Computed values

Cu3Fe2Co (Pm), at 4 GPa
functional: PBEsol
atomic volume: 11 Å3/atom

Ti3InO (Cmcm, orthorhombic), under 6 GPa
functional: PBEsol
atomic volume: 14 Å3/atom

CaCu3PdZn2 (Fmm2, orthorhombic), (001) in-plane biaxial strain of +1.6%
functional: SevenNet-0 (machine-learned potential)
strain energy E_s: 2.808 meV per atom
average in-plane stress (tensile positive): 1.707 GPa

Fe2V3CGe3 (P63/mcm, hexagonal)
functional: PBE
lattice parameter along the a axis: 7.154 Å
c: 4.996 Å

AgCdGaTe3 (Cc, monoclinic)
functional: PET-OMAD-S+D3(BJ) (machine-learned potential)
Voigt–Reuss–Hill shear modulus: 15.63 GPa
aggregate Young's modulus Y (VRH): 42.47 GPa
maximum phonon frequency at Γ (simulation cell): 226.5 cm-1
configurational energy relative to the ordered Cm structure containing 71% unlike pairs: -0.954 meV per atom
ν_H: 0.359
aggregate compressional wave velocity V_P: 3.398 km/s

Li2MnCl4 (I-42m), +1.6% biaxial strain in the (001) plane
functional: LDA
maximum spin magnetic moment on a single atom: 4.159 μB
MCA energy (positive for easy-axis anisotropy): -0.001 meV per atom
volumetric magnetocrystalline anisotropy K_mc (positive for easy axis, negative for easy plane): -0.006 MJ/m³
atomic orbital magnetic moment (most magnetic element): 0.007 μB
strain energy E_s: 0.170 meV per atom
average in-plane stress (tensile positive): 0.178 GPa

ZrTi2SnS8 (P3m1, trigonal)
functional: rVV10
calculated smallest valence-to-conduction band gap at the same k-point: 0.462 eV

Sr4Al2Ge2AsP (Pm, monoclinic)
functional: LDA
remark: doubtful
imaginary part of the refractive index at 589 nm: 2.319

LaGaO3 (Pm-3m)
functional: HSE06+BSE
n at 589 nm including e–h interaction: 2.189

ordered Cd0.6Zn0.4Te (I-4m2, tetragonal)
functional: r2SCAN
enthalpy of formation: -0.6 eV atom⁻¹

cubic perovskite KUO3
functional: r2SCANh
magnetization M: 0.2 μB per atom

ordered W0.75Mo0.25O3 (I4mm, tetragonal), under 6 GPa
functional: CHGNet 0.3.0 (machine-learned potential)
atomic volume: 14 Å3/atom

Rb3Cl2Br (P-3m1)
functional: GW (G0W0 from PBE)
calculated smallest valence-to-conduction band gap at the same k-point: 7.228 eV

Nb8Mn (I4/mmm, tetragonal)
functional: HSE06
atomic volume: 17 Å3/atom

TiRuPt2Si5 (P3m1, trigonal), [0001] axis strained uniaxially by +1.5%
functional: r2SCAN
atomic volume: 16 Å3/atom

arsenopyrite-type rhodium diantimonide
functional: HSE06
remark: doubtful: the gap is so narrow that the bands may be crossed or inverted
calculated bandgap energy: 0.1 eV